Calculated properties

## cubic ScZrFe4 (#216)
DFT-r2SCAN results
maximum local moment m_max: 2.51 μ_B
magnetization: 0.92 T
unsigned degree of spin polarisation at EF: 19 %
FM stabilisation energy against the most favourable competing order: 177 meV per magnetic atom

## triclinic MgFe5O9 (#2)
r2SCAN+U results
remark: the magnetic order is undecided
maximum local moment m_max: 3.88 μ_B
magnetization: 0.31 T
FM stabilisation energy against the most favourable competing order: -177 meV per magnetic atom

## monoclinic EuIn23As8Se23Br (#8)
r2SCAN+rVV10 results
remark: the magnetic order is undecided
maximum local moment m_max: 6.80 μ_B
magnetization: 0.05 T
FM stabilisation energy against the most favourable competing order: 0.0 meV per magnetic atom

## CeSnGe (Cmcm)
DFT-PBEsol results
remark: the magnetic order is undecided
maximum local moment m_max: 0.25 μ_B
magnetization: 0.04 T
unsigned degree of spin polarisation at EF: 51 %
FM stabilisation energy against the most favourable competing order: 0.0 meV per magnetic atom

## monoclinic MnFe5Si4 (#12)
DFT-r2SCAN results
maximum local moment m_max: 2.89 μ_B
magnetization: 0.00 T
unsigned degree of spin polarisation at EF: 0.00 %
FM stabilisation energy against the most favourable competing order: -69 meV per magnetic atom

## monoclinic BaIr3O6 (#12)
DFT-r2SCAN results
maximum local moment m_max: 0.16 μ_B
magnetization: 0.08 T
unsigned degree of spin polarisation at EF: 70 %
FM stabilisation energy against the most favourable competing order: 6 meV per magnetic atom

## cubic CaMgNi4 (#216)
DFT-r2SCAN results
maximum local moment m_max: 0.39 μ_B
magnetization: 0.19 T
unsigned degree of spin polarisation at EF: 46 %
FM stabilisation energy against the most favourable competing order: 9 meV per magnetic atom

## CuNbF8 (C2/m)
r2SCAN+rVV10 results
maximum local moment m_max: 1.17 μ_B
magnetization: 0.00 T
FM stabilisation energy against the most favourable competing order: -143 meV per magnetic atom